| compound | space group | theory | remark | average electronic part of the relative permittivity | direction-averaged n(0) |
|---|---|---|---|---|---|
| CdSnHg2Se4 | Pmn21 | N12 | doubtful | 9.530 | 3.087 |